First-principles data

Formula & Symmetry & System & Functional & Remark & Result \\
\hline
ordered PtS$_{0.75}$Se$_{1.25}$ & P3m1 & (0001) biaxial strain, ε = -1.6% & PBE+D3(BJ) & - & volume 18.6 Å³/atom \\
ordered MoS$_{0.25}$Se$_{0.25}$Te$_{1.5}$ & P3m1 & - & LDA & doubtful: the gap is so narrow that the bands may be crossed or inverted & calculated smallest direct gap 0.323 eV \\
In2GaSb3 & Cc & -1% biaxial strain in the (010) plane & GGA-PBE & - & energy relative to the unstrained cell 1.685 meV/atom; mean in-plane stress, positive in tension -0.795 GPa \\
InBPSb & R3m & at a pressure of 1.5 GPa & PBE+D3(BJ) & - & lowest optical phonon at the zone centre (negative if imaginary) 62.09 cm⁻¹ \\
HfNb$_2$CN$_2$ & P3m1 & applied [1$\bar{1}$00]–[0001] shear of +4.5% & GGA-PBEsol & - & density of states within about 0.2 eV of the Fermi level 0.390 states/eV per atom; energy relative to the unstrained cell 16.07 meV/atom; shear stress 10.28 GPa \\
Si$_3$CGe$_2$ & P3m1 & - & vdW-DF & - & density of states within about 0.2 eV of the Fermi level 0.098 states/eV per atom \\
Li$_2$PbSn & P4/mmm & +1.5% uniaxial strain parallel to [110] & GGA-PBE & doubtful: the k-mesh, or the interpolation on it, may be too coarse & density of states within about 0.2 eV of the Fermi level 0.397 states/eV per atom; mean Fermi velocity 9.995 10⁵ m/s \\
WMo2ReS8 & P-6m2 & +3% [11-20] uniaxial strain & PW91 & - & calculated band gap 0.00 eV \\